We ran Boltzmann equation in PET-MAD, on a structure that the potential relaxed and DFT didn't on tetragonal CdIn2PbP4 (I-42m, No. 121) (temperature: 300) and found that its average κ_L at 300 K (MLIP, BTE) is 22.15 W m-1 K-1, its maximum directional lattice thermal conductivity κ_lat at T = 300 K (BTE with MLIP force constants) is 22.38 W m-1 K-1, its phonon thermal conductivity κ_ph in the direction where it is lowest, from the Boltzmann equation with an ML potential at 300 K is 21.67 W m-1 K-1, its ratio of maximum to minimum directional lattice thermal conductivity at 300 K from the Boltzmann transport equation with a machine learning interatomic potential is 1.03, its orientation-averaged phonon thermal conductivity at 300 K excluding phonon-isotope scattering (BTE with MLIP force constants) is 22.61 W m-1 K-1 and its average phonon linewidth-to-frequency ratio at 300 K from the Boltzmann transport equation with a machine-learned interatomic potential is 0.38 %. We ran DFT-r2SCAN on monoclinic ordered Ge0.75Si0.25O2 (P2_1/c, No. 14) and found that its calculated bandgap is 3.12 eV. We ran r²SCANh on hexagonal SmHS (P6_3/mmc, No. 194) and found that its cell volume per atom is 16.2 Å3/atom. When LiLaAl4Si4 (P-3m1) is calculated with Meep, on r²SCAN, the WGP ER (λ = 365 nm) is 48.0 dB and the 365 nm transmittance as a wire-grid polarizer is 59 %. When rhombohedral Au3InO6 (R-3m, No. 166) is calculated with DFT-r2SCAN, the shear modulus G is 21 GPa and the elastic modulus is 52 GPa. When monoclinic NiMnO2F2 (P2/c, No. 13) is calculated with Boltzmann equation in r²SCAN+U, the wave-like tunneling fraction of the lattice thermal conductivity at 300 K from the Boltzmann transport equation with r2SCAN+U is 1.84 % and the mean relative phonon linewidth at 300 K (BTE, r2SCAN+U) is 0.83 %. We ran r²SCAN+rVV10 on the (011) surface of SrPdO3 (Pnma) (remark: may be polar) and found that its surface energy per unit area is 1.68 J/m2. We ran r²SCAN+rVV10 on the (001) surface of monoclinic ordered Cd0.375Zn0.625Br2 (C2, No. 5) and found that its surface energy per unit area is 0.24 J/m2. We ran DFT-r2SCAN on the (110) surface of monoclinic MnFe6Co2 (C2/m, No. 12) and found that its vacuum work function is 4.05 eV. We ran Meep, on PBEsol on ScRu2Sb (Fm-3m) (gap: HSE06, wavelength: 365, period: 100, width: 30, height: 150) and found that its WGP ER (λ = 365 nm) is 34.5 dB and its 365 nm transmittance as a wire-grid polarizer is 64 %. Experiment gives Bi2S3 (Pnma) a cohesive energy of 2.89 eV per atom (heats of formation). Experiment gives Bi2S3 (bismuthinite, Pnma) a density of 6.81 g/cm³ (mineral, from specific gravity). We ran r²SCAN+rVV10 on Bi2S3 (P63mc) and found that its mass density is 6.51 g cm⁻³, its ΔE vs. competing phases is 32 meV per atom and its atomization energy per atom is 3.26 eV atom⁻¹. When cubic Y3AlO (Pm-3m, No. 221) is calculated with DFT-r2SCAN, the cell volume per atom is 21.0 Å3/atom. We ran r²SCANh on monoclinic Hg5Zn7S12 (C2, No. 5) and found that its heat of formation is -0.69 eV atom⁻¹. When BaLa5In2 (P4/mmm) is calculated with DFT-PBEsol, the shear modulus G is 20 GPa and the elastic modulus is 51 GPa. When cubic Cu7SnS8 (F-43m, No. 216) is calculated with DFT-r2SCAN, the photon-energy span of the optically clear window above the lowest-lying plasmon mode is 0.00 eV, the photon-energy span of the hyperbolic band is 0.00 eV, the CIELAB chroma C*_ab is 23, the L* colour parameter is 38, the a* value is 23 and the colour coordinate b* is -3. We ran DFT-r2SCAN on SnGeSi4 (P2/m) and found that its heat of formation is 0.05 eV atom⁻¹.